Calculated properties

- MnVNP (Cc), -0.8% biaxial strain in the (001) plane: DFT (PBEsol) energy relative to the unstrained cell 1.187 meV/atom, mean in-plane stress, positive in tension -1.996 GPa
- KAgTe (P4/nmm), +0.5% uniaxial strain along [100]: DFT (PBEsol) energy relative to the unstrained cell 0.099 meV/atom, uniaxial stress, positive in tension 0.215 GPa
- ordered Ge0.5Si0.5O2 (Cmmm), +3.38% shear strain between [001] and [100]: r2SCAN meta-GGA energy relative to the unstrained cell 7.042 meV/atom, shear stress 7.833 GPa
- InGa5As6 (Pmm2), +6.75% shear strain between [001] and [100]: MACE-MPA-0+D3(BJ) (machine-learned potential) energy relative to the unstrained cell 15.09 meV/atom, shear stress 2.991 GPa
- Sr2TiNbO6 (Fm-3m), +1.5% uniaxial strain along [110]: PET-MAD-S 1.6 (machine-learned potential) energy relative to the unstrained cell 2.144 meV/atom, uniaxial stress, positive in tension 3.594 GPa
- VPtTe4 (P2/m), +3% biaxial strain in the (100) plane, other dimensions held: PBE+D3(BJ) (remark: doubtful) energy relative to the unstrained cell 17.84 meV/atom
- Ga2AlAs3 (P3m1), -1.2% biaxial strain in the (0001) plane: PET-MAD-S 1.6 (machine-learned potential) energy relative to the unstrained cell 3.190 meV/atom, mean in-plane stress, positive in tension -1.938 GPa
- ordered Ge0.25Si0.75O2 (Immm), +1.5% shear strain between [010] and [001]: rigid-ion Morse (force field) energy relative to the unstrained cell 0.925 meV/atom, shear stress 2.297 GPa
- MnFe2Ni3 (P4/mmm), +0.5% biaxial strain in the (001) plane: MACE-MPA-0 (machine-learned potential) energy relative to the unstrained cell 0.292 meV/atom, mean in-plane stress, positive in tension 0.798 GPa
- Mg10GeBi (C2), +0.8% biaxial strain in the (001) plane: MACE-MPA-0 (machine-learned potential) energy relative to the unstrained cell 0.440 meV/atom, mean in-plane stress, positive in tension 0.387 GPa
- Nb3AsP2 (C2), +0.8% biaxial strain in the (001) plane: PET-OMAD-S (machine-learned potential) energy relative to the unstrained cell 2.361 meV/atom, mean in-plane stress, positive in tension 2.883 GPa
- SiC4 (R3m), -1% biaxial strain in the (0001) plane: MACE-MPA-0 (machine-learned potential) energy relative to the unstrained cell 3.295 meV/atom, mean in-plane stress, positive in tension -6.999 GPa
- LiFeP (P4/nmm), +3% uniaxial strain along [110]: PET-OMAD-S (machine-learned potential) energy relative to the unstrained cell 5.546 meV/atom, uniaxial stress, positive in tension 4.561 GPa
- MgZnO2 (R3m), +1.6% biaxial strain in the (0001) plane: PET-MAD-S 1.6 (machine-learned potential) energy relative to the unstrained cell 5.149 meV/atom, mean in-plane stress, positive in tension 4.200 GPa
- GeSiN2O (Cc), -3% biaxial strain in the (010) plane: DFT (PBEsol) (remark: doubtful) energy relative to the unstrained cell 19.33 meV/atom
- SiSbAsO7 (P63), +0.8% biaxial strain in the (11-20) plane: PET-MAD-S 1.6 (machine-learned potential) energy relative to the unstrained cell 0.870 meV/atom, mean in-plane stress, positive in tension 1.277 GPa
- ordered Zr0.5Ti0.5N (P-6m2), +1.5% biaxial strain in the (0001) plane: PET-MAD-S 1.6 (machine-learned potential) energy relative to the unstrained cell 8.582 meV/atom, mean in-plane stress, positive in tension 8.175 GPa
- face-centered cubic Ti, -0.8% uniaxial strain along [110]: PET-OMat-S (machine-learned potential) energy relative to the unstrained cell 0.339 meV/atom, uniaxial stress, positive in tension -0.800 GPa
- TiCuAl2 (Imm2), +4.5% uniaxial strain along [010], other dimensions held: EAM (force field) (remark: doubtful: it relaxed to a cell whose proportions differ from the given one's by over 8%) energy relative to the unstrained cell 13.17 meV/atom, uniaxial stress, positive in tension 5.657 GPa
- Y2Sc5N7 (R-3m), -2.25% biaxial strain in the (0001) plane: PET-OMAD-S (machine-learned potential) energy relative to the unstrained cell 17.64 meV/atom, mean in-plane stress, positive in tension -10.82 GPa
- Sc4Al3N7 (R-3m), -1.5% biaxial strain in the (0001) plane: PET-MAD-S 1.6 (machine-learned potential) energy relative to the unstrained cell 7.895 meV/atom, mean in-plane stress, positive in tension -8.695 GPa
- antifluorite Li2O, +1.6% biaxial strain in the (111) plane, other dimensions held: DFT (PBEsol) energy relative to the unstrained cell 1.877 meV/atom, mean in-plane stress, positive in tension 3.058 GPa
- ScAl3C3 (P6_3/mmc), +2.25% biaxial strain in the (0001) plane: PET-OMAD-S (machine-learned potential) energy relative to the unstrained cell 14.96 meV/atom, mean in-plane stress, positive in tension 8.822 GPa
- WMoSi4 (C2/m), +1% uniaxial strain along [100]: PET-OMat-S (machine-learned potential) energy relative to the unstrained cell 1.719 meV/atom, uniaxial stress, positive in tension 4.010 GPa